a learned potential, on slabs that it relaxed and DFT didn't run on KCuNb2S4 [P3m1], face: (0 0 1) finished: percentage area of the dominant form in the equilibrium habit, from slabs optimised with a machine-learned interatomic potential and not DFT = 41 %, elongation of the Wulff construction from slabs optimized with a machine learning interatomic potential but not with DFT = 1, Wulff shape sphericity (MLIP-relaxed slabs, no DFT relaxation) = 0.88, proportion of the equilibrium habit covered by {001} faces, based on MLP-relaxed slabs without DFT re-relaxation = 41 %